At the DFT-PBEsol level, the band of the Si-O stretch of OH bonded to Si (mixed with the motion of the slab's own bonds; the higher in wavenumber of 2 such; 2 modes per cell) at the reacting site after the step O-HfCl3* + H2O → O-HfCl2(OH)* + HCl (earlier: HfCl4 binds at O-H and loses Cl as HCl) on α-cristobalite SiO2(101) with 4.9 single silanols per nm² (1.6 nm² cell) (remark: not checked against measurements; the product may have lower forms; rough, from few k-points) shows a sum of the two in-plane components of the infrared intensity per cell of 140 km/mol.